First-principles data

Task: estimate the HSE result for an O vacancy near the interface of SiO2 on Si(111) (5.1 Å into the amorphous SiO2 from interface 2, at a site bonded to 2 Si) (remark: one site in one model; shallow levels aren't counted).
Answer: stable charge across the gap of Si 0.00 e